At the r²SCAN+D3(BJ) level, HgBr2 (mercuric bromide) (space group Cmc2_1) (at 1.5 GPa) shows a lowest zone-centre optic mode frequency (negative when imaginary) of 18.73 cm-1.
At the HSE06+D3 level, FeN3O3Br (space group P6_3mc) shows a cell volume per atom of 18 Å^3/atom.